Computed values

We ran DFT (LDA) on MgIn2Se2Te2 [C2] (-1.2% biaxial strain in the (001) plane) and found that its mean electron mass is 0.13 electron masses. We ran hybrid DFT (HSE06) on triclinic Sr4As2ClBr [P-1, #2] (at 1.5 GPa) and found that its mean electron mass is 0.37 electron masses. We ran DFT (r2SCAN) on rhombohedral GaAl4PAs4 [R3m, #160] (on the lattice of InAl4PAs4) and found that its mean electron mass is 0.12 electron masses. When monoclinic BaLaNiSbO6 [Cm, #8] (at 2 GPa) is calculated with DFT (r2SCAN) (remark: doubtful), the mean electron mass is 1.07 electron masses.